PtTe2S6 (C2/m) by r2SCAN+rVV10 => 44 component of the elastic stiffness tensor in Voigt notation 4.1 GPa, 55 component of the elastic stiffness tensor in Voigt notation 5.6 GPa, 66 component of the elastic stiffness tensor in Voigt notation 6.2 GPa, 15 component of the elastic stiffness tensor in Voigt notation -0.4 GPa, 25 component of the elastic stiffness tensor in Voigt notation 2.3 GPa, 35 component of the elastic stiffness tensor in Voigt notation 1.8 GPa
C10H4Cl2N4S4 (P2_1/c) by r2SCAN+rVV10 => mean net atomic charge of C from Bader analysis 0.39 e, mean net atomic charge of H from Bader analysis 0.07 e, mean net atomic charge of N from Bader analysis -1.34 e, mean net atomic charge of S from Bader analysis 0.38 e, mean net atomic charge of Cl from Bader analysis -0.17 e
ScAuAl2 (P4/mmm) by r²SCAN => N(E_F) 0.34 per eV per atom
pyrochlore Eu2Hf2O7 by r²SCAN => mean net atomic charge of Eu from Bader analysis 2.10 e, mean net atomic charge of Hf from Bader analysis 2.72 e, mean net atomic charge of O from Bader analysis -1.38 e